According to HSE06 (partly with r²SCAN force constants) + T-matrix, Ga on Si's site in 4H-SiC (P63mc) (4H polytype, hexagonal (h) Si site, charge -1) (remark: not checked against measurements; the defect's scattering is probably a little low; a charged defect's resonance can depend on the cell's size; from a small supercell, whose images affect the defect strongly) has a minimum resonant phonon-scattering frequency, sharp or broad, from the phase shifts δ(ω) of 6.1 THz. According to PBEsol (partly with r²SCAN force constants) + T-matrix, interstitial As in wurtzite AlN (P63mc) (neutral, 1 unpaired electron) (remark: not checked against measurements; leaves out scattering by the defect's spin or reorientation) has a minimum resonant phonon-scattering frequency, sharp or broad, from the phase shifts δ(ω) of 3.1 THz.